Computed values

a free-standing (010) film of 3 cation layers cut from polar orthorhombic (Pca21) HfO2, polar axis c, bare
functional: r²SCAN+rVV10
remark: not checked against measurements; it may have no barrier to the lower form; only metastable; the k-mesh can miss a band edge
ionization potential (IP) at the face with the higher vacuum level: 7.40 eV
ionization energy (IE) on the side with the lower vacuum energy: 7.18 eV
χ (face with higher E_vac): 3.71 eV
depth of the conduction band minimum below the lower of the two surface vacuum levels: 3.48 eV
calculated bandgap (counting any surface states): 3.7 eV

free-standing (010) slab of polar orthorhombic (Pca21) Hf0.5Zr0.5O2 with 6 cation layers, polarization along the c axis, alternating Hf/Zr layers, coverage of 3 H2O per 27 Å² on each surface
functional: HSE06 on r²SCAN+rVV10 geometries
remark: not checked against measurements; some molecules are loosely bound and turn easily; sensitive to the arrangement of H; the k-mesh can miss a band edge
two-surface average ionization energy (IE): 7.16 eV
E_vac − E_CBM averaged over both faces: 1.40 eV
calculated bandgap (counting any surface states): 5.8 eV

free-standing (111) slab of polar orthorhombic (Pca21) ZrO2 with 2 cation layers, polar along c, each face carrying 4 H2O per 46 Å² cell, with 1 H⁺ fewer on the positive face and 1 more on the negative face
functional: one-shot HSE06 on r²SCAN+rVV10 orbitals and geometries
remark: this method missed its lab check; some molecules are loosely bound and turn easily; sensitive to the arrangement of H; the k-mesh can miss a band edge
E_vac − E_VBM(bulk) at the positive polar surface: 6.94 eV
ionisation energy from the bulk band edge (polarisation's negative face): 6.29 eV

free-standing TiO2 in the rutile structure (P42/mnm, (100) slab, thickness = 2 cation layers), clean slab
functional: one-shot HSE06 on r²SCAN+rVV10 orbitals and geometries
remark: not checked against measurements; the film left that phase as it relaxed, and what it became depends on the search; the k-mesh can miss a band edge
two-surface average ionization energy (IE): 9.76 eV